Computed values

Si vacancy with added 3 H near the interface of SiO2 on the polar faces of 4H-SiC, 0.7 Å deep in 4H-SiC, interface 1, Si-face (0001) 4H-SiC/SiO₂ by HISS (remark: one site in one model; shallow levels aren't counted; the passivant doesn't stay bonded at the defect; the defect moves or rebonds away from this site; includes a wider rearrangement of the stack; its rebonding leaves an atom further out short of a bond; its depth differs with its charge) => trap charge state in equilibrium with EF at Ev of 4H-SiC 4 e, equilibrium defect charge with EF aligned to the bottom of the conduction band of 4H-SiC -1 e